DFT results

| formula | symmetry | case | functional | remark | result |
|---|---|---|---|---|---|
| hafnia (HfO2) | Pca21 | defect pair of the oxygen vacancy and an yttrium-on-hafnium substitution | HSE06 | the host may rearrange around Y_Hf(+1) | complex binding energy (> 0 is attractive) for Fermi level at the host's own trapped hole's level 0.36 eV |
| alpha-quartz silicon dioxide | P3221 | defect pair of the lithium interstitial and a sulfur-on-oxygen substitution | PBE0 | S_O–Li_i(+1) is lower with its parts further apart | complex binding energy (> 0 is attractive) for S_O⁰ + Li_i⁺ → (S_O–Li_i)⁺ -0.51 eV |
| 4H-silicon carbide | P63mc | defect pair of the silicon vacancy and an arsenic-on-silicon substitution | HSE06 | As_Si–v_Si(0) can rearrange into a lower defect; As_Si–v_Si can rearrange into a lower defect; v_Si can rearrange into a lower defect | complex binding energy (> 0 is attractive) for As_Si⁺ + V_Si⁻ → (As_Si–V_Si)⁰ 0.51 eV |
| anatase TiO2 | I41/amd | Al on Ti's site next to Y on Ti's site | HSE06 | the host may rearrange around Al_Ti–Y_Ti(+1); a lower state of Al_Ti–Y_Ti(+1) may be missing; the host may rearrange around Y_Ti(+1) | complex binding energy (> 0 is attractive) for Al_Ti⁰ + Y_Ti⁺ → (Al_Ti–Y_Ti)⁺ 0.85 eV |